SevenNet-l3i5 (machine-learned potential) predicts that a neutral O vacancy defect (VO) (site 2 of 2) in Al$_{3}$GaO$_{6}$ [R3] (40-atom cell, from the pure elements) has a formation energy of 6.97 eV. DFT-LDA gives a neutral C interstitial in CsO2 [I4/mmm] (under -2% of biaxial strain in the (001) plane, 24-atom cell, Cs-rich) (remark: doubtful: it includes the strain energy of another functional's geometry) a formation energy of -4.63 eV. PET-OMAD-S (machine-learned potential) gives neutral interstitial W (W$_{\mathrm{i}}$) in Mo$_{2}$TiWTe$_{8}$ [Cm] (24-atom cell, from the pure elements) (remark: doubtful: it includes the strain energy of another functional's geometry) a formation energy of 1.63 eV. PET-OMat-S (machine-learned potential) gives a neutral Zn vacancy (site 1 of 3) in MgZnO2 [P3m1] (36-atom cell, from the pure elements) a formation energy of 5.33 eV. rev-vdW-DF2 predicts that a neutral Nb-on-Mo antisite (NbMo) (site 1 of 3) in Mo$_{3}$NbCN$_{3}$ [P3m1] (32-atom cell, from the pure elements) (remark: doubtful: it includes the strain energy of another functional's geometry) has a formation energy of -1.51 eV. DFT (PBE) gives a neutral Ga vacancy in AlGa2As3 [I-4m2] (54-atom cell, from the pure elements) a formation energy of 3.22 eV. r2SCAN+D3(BJ) predicts that a neutral H interstitial in ScSb3Se4Te2 [Cm] (30-atom cell, from the pure elements) has a formation energy of 1.14 eV. DFT (PBEsol) gives a neutral As vacancy defect (VAs) in NiRhAs [P4/nmm] (24-atom cell, from the pure elements) a formation energy of 3.75 eV. PET-MAD-S 1.6 (machine-learned potential) predicts that a neutral Mo vacancy defect (VMo) in MoWS$_{2}$Te$_{2}$ [P$\bar{6}$m2] (24-atom cell, from the pure elements) (remark: doubtful: it includes the strain energy of another functional's geometry) has a formation energy of 2.36 eV. DFT (PBE) predicts that a neutral Ge vacancy defect (VGe) (site 1 of 4) in Ge$_{4}$Si [C2/m] (30-atom cell, Si-rich) has a formation energy of 2.60 eV. revPBE+D3(BJ) gives a neutral H interstitial (H$_{\mathrm{i}}$) in PbGeC$_{2}$ [P$\bar{4}$m2] (32-atom cell, from the pure elements) (remark: doubtful: it includes the strain energy of another functional's geometry) a formation energy of 1.43 eV. PET-MAD-S 1.6 (machine-learned potential) predicts that a neutral In-on-Ga antisite in In2GaAlN4 [I-4] (32-atom cell, from the pure elements) has a formation energy of 1.37 eV.